a trigonal Pd$_2$NiTe$_6$(10$\bar{1}$0) slab in P$\bar{3}$1m, no. 162 (11.9-Å-thick slab) was studied in r2SCAN+rVV10 (remark: doubtful), where its near-Fermi-level density of states (DOS, window half-width ≈ 0.2 eV) equals 0.486 states/eV per atom.
a trigonal NiAgBi$_2$(10$\bar{1}$0) slab in P$\bar{3}$m1, no. 164 (11.1-Å-thick slab) was studied in r2SCAN, where its surface formation energy equals 0.61 J/m^2.